{"compound": "amorphous InGaZnO4 (a-InGaZnO4)", "system": "In atom (bonded to 5 O; 3.51 Å from the defect) at interstitial H (charge -1; as H on metal; nearest metals Ga at 1.6 Å, Ga at 2.1 Å, Zn at 3.3 Å, In at 3.3 Å and Ga at 3.3 Å)", "method": "r²SCAN", "remark": "not checked against measurements; a learned potential made the glass; usually not the lowest form at this charge; without the cell's charged background, about 0.2 eV higher per unit of positive charge; with the core hole its sign may differ", "initial-state In 1s core-level binding energy shift relative to the In average in the defect-free film [eV]": 0.12, "ΔE_B(In 1s, initial state) with respect to the same site in the defect-free cell [eV]": 0.06}